Simulation summary

a single Cl adatom on the Cu(110) surface was studied in transition-state theory on PBEsol with r2SCAN+rVV10's prefactor (remark: the same calculation in r2SCAN+rVV10 missed its lab check on barriers), where its rate per path of hopping in the easiest direction (25 °C) equals 1.2e+09 s⁻¹, its rate per path of hopping in the easiest direction (100 °C) equals 6e+09 s⁻¹, its rate per path of hopping in the easiest direction (250 °C) equals 3.7e+10 s⁻¹ and its rate per path of hopping in the easiest direction (400 °C) equals 1e+11 s⁻¹.